DFT results

rev-vdW-DF2 predicts that CH2C(C)N adsorbed on the Si-terminated (10-11) surface of hexagonal MoSi2 has a d_min(C–Si), adsorbate C to surface Si of 1.88 angstrom, a d_min(C–Mo), adsorbate C to surface Mo of 2.30 angstrom, a d_min(N–Si), adsorbate N to surface Si of 1.81 angstrom, a d_min(N–Mo), adsorbate N to surface Mo of 2.17 angstrom, a longest C-C bond length in the adsorbate of 1.50 angstrom and a C–H bond length in the adsorbate of 1.10 angstrom.

rev-vdW-DF2 predicts that adsorbed cyclo[C(CH3)CH2CH2CH2CH] on the Si-terminated PtSi(011) surface (axes b < a < c) has a d_min(C–Si), adsorbate C to surface Si of 1.94 angstrom and a longest C-C bond length in the adsorbate of 1.59 angstrom.

rev-vdW-DF2 gives CH3NCH2/t-WSi2(112) (Si-terminated) (remark: the surface itself rearranges) a d_min(C–Si), adsorbate C to surface Si of 1.97 angstrom, a d_min(N–Si), adsorbate N to surface Si of 1.74 angstrom, a largest C-H bond length inside the adsorbate of 1.11 angstrom and a largest C-N bond length inside the adsorbate of 1.47 angstrom.

rev-vdW-DF2 gives CH3CHCH2 adsorbed on the Co/Si-terminated CoSi2(110) surface a d_min(C–Si), adsorbate C to surface Si of 1.92 angstrom, a largest C-H bond length inside the adsorbate of 1.11 angstrom and an adsorbate C–C bond length of 1.53 angstrom.

rev-vdW-DF2 gives cyclo[CH2CH2CH2CH2CH2CH] adsorbed on Si-terminated C49-TiSi2(021) (axes a < c < b) a d_min(C–Si), adsorbate C to surface Si of 1.96 angstrom, a d_min(H–Ti), adsorbate H to surface Ti of 2.10 angstrom and a longest C-C bond length in the adsorbate of 1.54 angstrom.

rev-vdW-DF2 gives CH2C on Si-terminated MnP-type RhSi(011), axes b < a < c a d_min(C–Si), adsorbate C to surface Si of 1.80 angstrom, a d_min(C–Rh), adsorbate C to surface Rh of 2.08 angstrom, an adsorbate C–C bond length of 1.49 angstrom and a C–H bond length in the adsorbate of 1.10 angstrom.

rev-vdW-DF2 gives cyclo[CCCHCHCH](ads) on Mo3Si(110), Si-terminated a d_min(C–Si), adsorbate C to surface Si of 1.97 angstrom, a d_min(C–Mo), adsorbate C to surface Mo of 2.23 angstrom, a longest C-C bond length in the adsorbate of 1.51 angstrom and a C–H bond length in the adsorbate of 1.09 angstrom.

rev-vdW-DF2 gives CH2CH on the Si-terminated (111) surface of NiSi2 a d_min(C–Si), adsorbate C to surface Si of 1.87 angstrom, a largest C-H bond length inside the adsorbate of 1.10 angstrom and an adsorbate C–C bond length of 1.34 angstrom.